amorphous SiO2 surface with an OH density of 4.1 nm⁻², imidazole adsorbed, slab cell with a surface area of 1.45 nm² / r2SCAN+rVV10 (remark: one patch of a glass that a learned potential made; the slab has a lower form) / adsorption-induced dipole moment per cell, positive if its positive end points away from the surface -0.08 e Å / ZPE correction to E_ads 0.04 eV / entropy of adsorption in the harmonic approximation at 250 °C and 1 bar -167 J/(mol K)
amorphous Si3N4 with 4.3 NH2 and 4.3 NH per nm², bis(2,4-dimethylpentadienyl)ruthenium adsorbed, 1.16 nm² cell / r2SCAN+rVV10 (remark: one patch of a glass that a learned potential made; the slab has a lower form) / adsorption-induced dipole moment per cell, positive if its positive end points away from the surface 0.29 e Å / ZPE correction to E_ads 0.03 eV / entropy of adsorption in the harmonic approximation at 250 °C and 1 bar -188 J/(mol K)
amorphous Al2O3 surface with an OH density of 7.2 nm⁻², tetrakis(ethylmethylamido)hafnium adsorbed, slab cell with a surface area of 2.22 nm² / r2SCAN+rVV10 (remark: includes a surface proton's move; one patch of a glass that a learned potential made; the slab has a lower form) / adsorption-induced dipole moment per cell, positive if its positive end points away from the surface 1.03 e Å / ZPE correction to E_ads 0.16 eV / entropy of adsorption in the harmonic approximation at 250 °C and 1 bar -278 J/(mol K)
amorphous HfO2 surface with an OH density of 6.7 nm⁻², H2O adsorbed on a full inhibitor layer of acetylacetone (enol) (bound by Hacac + OH* → C5H7O2* + H2O; 3.3 per nm²), slab cell with a surface area of 1.19 nm² / r2SCAN+rVV10 (remark: one patch of a glass that a learned potential made) / adsorption-induced dipole moment per cell, positive if its positive end points away from the surface 0.03 e Å / ZPE correction to E_ads 0.10 eV / entropy of adsorption in the harmonic approximation at 250 °C and 1 bar -145 J/(mol K)
bare W(110), N,N-dimethylaniline adsorbed, 1.13 nm² cell / r2SCAN+rVV10 / adsorption-induced dipole moment per cell, positive if its positive end points away from the surface 0.90 e Å / ΔΦ -1.45 eV / ZPE correction to E_ads -0.08 eV / entropy of adsorption in the harmonic approximation at 250 °C and 1 bar -238 J/(mol K)
H-passivated Si(100)-2×1 with each dimer atom bonded to one H, pyridine adsorbed, slab cell with a surface area of 1.18 nm² / r2SCAN+rVV10 / adsorption-induced dipole moment per cell, positive if its positive end points away from the surface 0.52 e Å / ZPE correction to E_ads 0.02 eV / entropy of adsorption in the harmonic approximation at 250 °C and 1 bar -143 J/(mol K)
clean (100)-oriented TiN surface, hexanethiol adsorbed, slab cell with a surface area of 1.16 nm² / r2SCAN+rVV10 (remark: crowded by its periodic images) / adsorption-induced dipole moment per cell, positive if its positive end points away from the surface 0.33 e Å / ΔΦ -0.52 eV / ZPE correction to E_ads 0.01 eV / entropy of adsorption in the harmonic approximation at 250 °C and 1 bar -199 J/(mol K)
bare Ru(0001), tetrakis(ethylmethylamido)hafnium adsorbed, 1.01 nm² cell / r2SCAN+rVV10 (remark: crowded by its periodic images) / adsorption-induced dipole moment per cell, positive if its positive end points away from the surface 1.16 e Å / ΔΦ -2.13 eV / ZPE correction to E_ads -0.01 eV / entropy of adsorption in the harmonic approximation at 250 °C and 1 bar -305 J/(mol K)
amorphous TiO2 surface with an OH density of 4.1 nm⁻², (2,4-dimethylpentadienyl)(ethylcyclopentadienyl)ruthenium adsorbed, slab cell with a surface area of 1.46 nm² / r2SCAN+rVV10 (remark: one patch of a glass that a learned potential made) / adsorption-induced dipole moment per cell, positive if its positive end points away from the surface 0.47 e Å / ZPE correction to E_ads 0.04 eV / entropy of adsorption in the harmonic approximation at 250 °C and 1 bar -191 J/(mol K)
clean Cu(111), (diisopropylamino)silane adsorbed, slab cell with a surface area of 0.88 nm² / r2SCAN+rVV10 / adsorption-induced dipole moment per cell, positive if its positive end points away from the surface 0.57 e Å / ΔΦ -1.17 eV / ZPE correction to E_ads -0.06 eV / entropy of adsorption in the harmonic approximation at 250 °C and 1 bar -203 J/(mol K)
clean Mo(110), (dimethylamino)dimethyl(3,3,3-trifluoropropyl)silane adsorbed, slab cell with a surface area of 1.12 nm² / r2SCAN+rVV10 / adsorption-induced dipole moment per cell, positive if its positive end points away from the surface 0.78 e Å / ΔΦ -1.28 eV / ZPE correction to E_ads -0.03 eV / entropy of adsorption in the harmonic approximation at 250 °C and 1 bar -227 J/(mol K)